Calculated properties

PET-MAD-S 1.6+D3(BJ) (machine-learned potential) run on ZrSn3S8 [Cm] finished: V/N = 23.0 Å3/atom
PET-MAD-S 1.6 (machine-learned potential) run on ordered Hg0.5Zn0.5S0.5Se0.5 [P222_1] finished: V/N = 24.3 Å3/atom
SevenNet-l3i5 (machine-learned potential) run on Cu4Ag4PtRu5 [P-1] finished: V/N = 14.9 Å3/atom
MACE-MPA-0 (machine-learned potential) run on W3B4 [Immm] finished: V/N = 9.7 Å3/atom
PBEsol run on CuAg4 [Immm] finished: V/N = 15.7 Å3/atom
vdW-DF3-opt2 run on Cd2SiGePAs3 [P1] finished: V/N = 24.3 Å3/atom
PET-OMat-S (machine-learned potential) run on UCu2P2 [P-3m1] finished: V/N = 16.8 Å3/atom
PBEsol run on In5Pt [I4/mcm] finished: V/N = 22.6 Å3/atom
HSE06 run on CdCu2SiTe4 [Pmn2_1] finished: V/N = 28.3 Å3/atom
PBEsol run on AlGa2InIrCa [Pmma] finished: V/N = 19.0 Å3/atom
PET-MAD-S 1.6 (machine-learned potential) run on ZnLiRbS2 [F222] finished: V/N = 21.7 Å3/atom
PBEsol run on ScRhPtZn [F-43m] finished: V/N = 14.9 Å3/atom
LDA run on MgCo2Si [Immm] finished: V/N = 10.9 Å3/atom
PBEsol run on AlFeMn2Nb2 [Cmcm] finished: V/N = 13.3 Å3/atom
PBEsol run on Rb2Mg2BiAs [Imma] finished: V/N = 31.9 Å3/atom
HSEsol run on tI32-BaGe3 finished: V/N = 23.4 Å3/atom